Within HLE17, ThPt2 [I4/mmm] is found to have a density of states within about 0.2 eV of the Fermi energy of 0.366 states/eV per atom.
Within r2SCAN, the CuNi3Sn2Sb(010) surface [Cm] (6.0 Å film) is found to have a density of states within about 0.2 eV of the Fermi energy of 0.600 states/eV per atom.
Within HSE12, the MnPd3Al4(110) surface [P4/mmm] (4.2 Å film) is found to have a density of states within about 0.2 eV of the Fermi energy of 0.245 states/eV per atom, a spin polarisation near the Fermi level of -16.93 % and a maximum site-projected spin moment of 4.120 μB.
CoPd [R-3m] was studied in HSE12s (remark: doubtful: the cells may be in different spin or electronic states, so their differences needn't come from the stated change), where its density of states within about 0.2 eV of the Fermi energy equals 0.378 states/eV per atom, its spin polarisation near the Fermi level equals -39.61 % and its maximum site-projected spin moment equals 2.482 μB. Measurements on CoPd (phase not stated) find an ordered moment of 1.97 μB (for Co, neutron diffraction).